LaTh2SiN5 (I4/mcm) by r2SCAN → net magnetic moment μ 0.0 μB per atom
Cs4SiSe4 (I-42m) by PBE → E_form -1.1 eV atom⁻¹
Ag1 Cl6 Cs2 Eu1 (Fm-3m) by r2SCAN → net magnetic moment μ 0.6 μB per atom
cubic Cs2NaFeCl6 by PBE → net magnetic moment μ 0.0 μB per atom
Ba1 Cd1 Si1 (I41md) by r2SCAN → net magnetic moment μ 0.0 μB per atom
double perovskite Cs2AgInBr6 by HSEsol → net magnetic moment μ 0.0 μB per atom
Be2 Mg1 P2 (P-3m1) by HSE06 → E_form -0.6 eV atom⁻¹
Cs2 F6 Mn1 Pb1 (Fm-3m) by r2SCAN+U → net magnetic moment μ 0.0 μB per atom
wurtzite ZnTe (P63mc) by HSEsol → E_form -0.6 eV atom⁻¹; vs experiment: ZnTe (zincblende (B3), F-43m): formation enthalpy = -120 kJ/mol (298 K)
CuCo6O7 (C2/m) by r2SCAN+U → E_form -1.1 eV atom⁻¹
K2 Li1 Nb1 O4 (Cmc21) by r2SCAN → net magnetic moment μ 0.0 μB per atom
ZnGaSbTe (Pmm2) by r2SCAN+rVV10 → net magnetic moment μ 0.0 μB per atom
LiZnP (P63mc) by HSE06 → calculated bandgap 2.0 eV; vs experiment: LiZnP (F-43m): band gap = 2.04 eV (direct)
Ag1 F3 K1 (Pnma) by PBE → net magnetic moment μ 0.0 μB per atom
Br4 Cr1 K2 (Cmce) by r2SCAN+rVV10 (remark: the magnetic order is undecided) → max. atomic moment 3.57 μ_B, magnetic polarization J 0.21 T, energy of the lowest non-ferromagnetic order relative to the ferromagnetic state 0.0 meV per magnetic atom
BiZnO2I (P4mm) by PBEsol, harmonic → PBEsol frequency of the lowest zone-center optical mode (imaginary given as negative) 62 cm^-1, highest zone-centre vibrational frequency in PBEsol neglecting LO–TO splitting 454 cm^-1, PBEsol frequency of the softest cell-doubling mode (negative values denote imaginary modes) 20 cm^-1, GGA-PBEsol frequency of the leading phonon instability (negative, 0 if absent) 0 cm^-1, highest phonon frequency calculated with PBEsol 522 cm^-1, average phonon wavenumber in GGA-PBEsol 216 cm^-1
As2 Co2 Fe1 Mn1 (P21/m) by PBE → E_form -0.2 eV atom⁻¹
La3 Pd4 Zn4 (Immm) by PBE → net magnetic moment μ 0.0 μB per atom
Na2Ir(OH)6 (P-1) by r2SCAN+rVV10 → E_form -1.2 eV atom⁻¹
Ca5 F38 Ge2 Ti5 (P-1) by r2SCAN+U → volume 15 Å³ per atom
Ni3In2 (R-3m) by the RPA on formation and cohesion (on PBEsol's orbitals) (remark: from fcc In) → formation energy E_f at the RPA level -0.16 eV atom⁻¹
NaSnAs (R3m) by r2SCAN+rVV10 → E_form -0.4 eV atom⁻¹
Be2 La1 Rh2 (I4/mmm) by r2SCAN+rVV10 → ρ_calc 7.68 g/cm³, E_hull (compound itself excluded from the hull) 133 meV atom⁻¹, crystal binding energy relative to isolated atoms 5.25 eV atom⁻¹, density of states at the Fermi level 0.36 per eV per atom
Br1 Cl5 Pd3 (P1) by r2SCAN+rVV10 → ρ_calc 4.57 g/cm³, E_hull (compound itself excluded from the hull) 29 meV atom⁻¹, crystal binding energy relative to isolated atoms 3.01 eV atom⁻¹